First-principles data

IrNiSi [P4/nmm] was studied in PET-OMat-S (machine-learned potential), where its atomic volume equals 12.6 Å3/atom.
Within r2SCAN+D3(BJ), RuAs4 [C222_1] is found to have an electron band mass of 0.40 m0.
CuNi2AuIn2 [Cmmm] ([001] axis strained uniaxially by -3%) was studied in DFT (r2SCAN), where its atomic volume equals 17.1 Å3/atom.
YIr2In [P63/mmc] (+1.5% uniaxial strain along [1-100]) was studied in PET-MAD-S 1.6 (machine-learned potential), where its atomic volume equals 19.7 Å3/atom.
CuFeBr2I2 [P1] (+1% biaxial strain in the (001) plane) was studied in HSE03, where its net spin moment equals 0.00 μB per atom.
Ni3Au4 [I4/mmm] ([100] axis strained uniaxially by -1.2%) was studied in DFT (r2SCAN), where its theoretical bandgap energy equals 0.00 eV.
Within MACE-MPA-0 (machine-learned potential), Ru2Pt4CoCu [C222] is found to have a modulus of rigidity (Hill average) of 105.3 GPa, an isotropic Young's modulus in the Voigt–Reuss–Hill (VRH) scheme of 277.3 GPa, a polycrystalline Poisson's ratio ν (Hill average) of 0.316, a polycrystalline P-wave velocity of 4.937 km s⁻¹, an aggregate shear-wave velocity VS of 2.558 km s⁻¹ and a Debye temperature ΘD from the average sound velocity of 351.6 K.
Within MS-B86bl, C12H8Br2CuN4 [P-1] (remark: doubtful: it includes the strain energy of another functional's geometry) is found to have a formation energy from the elements of 0.06 eV/atom.
Within DFT (r2SCAN), Co2Al2Cu3 [I4mm] is found to have a formation energy from the elements of -0.17 eV/atom.
Mn5Co [Amm2] was studied in DFT (r2SCAN), where its formation energy from the elements equals 0.44 eV/atom.
Mg5HgS4Se2 [P3m1] was studied in DFT-LDA, where its electron band mass equals 0.20 m0.
Y2ZrO3 [P-3m1] was studied in AM05 (remark: doubtful: it includes the strain energy of another functional's geometry), where its formation energy from the elements equals -2.77 eV/atom.
Within HSE12s, Li2BeSiTe4 [P1] (remark: doubtful: it includes the strain energy of another functional's geometry) is found to have a configurational energy (I-4 ordering taken as zero) of 116.9 meV atom⁻¹.
Na2NiH4 [I4/mmm] was studied in rMS-RPBEl, where its atomic volume equals 10.2 Å3/atom.
Within HISS, TaIrCo4 [F-43m] (-1.5% biaxial strain in the (001) plane) (remark: doubtful: the cells may be in different spin or electronic states, so their differences needn't come from the stated change) is found to have a net spin moment of 1.32 μB per atom.
Within DFT (r2SCAN), zircon-type hafnium orthosilicate ([110] axis strained uniaxially by +1.5%) is found to have a unit cell dimension a of 6.577 Å, a unit-cell parameter c of 5.954 Å, a crystal density of 6.981 g/cc, an average nearest-neighbor distance ⟨dNN⟩ of 1.706 Å, a smallest first-neighbour distance of hafnium of 2.113 Å and a maximum distance from Hf to its first-shell neighbors of 2.256 Å. Experiment gives unstrained HfSiO4 (zircon type (hafnon), I41/amd) a = 6.573 Å (synthetic) and a density of 6.97 g/cm³ (synthetic).